DFT results

CuZn5O6 in P3m1 / MACE-MPA-0 (machine-learned potential) / lowest ω_opt(Γ) (< 0 if imaginary): 41.51 cm-1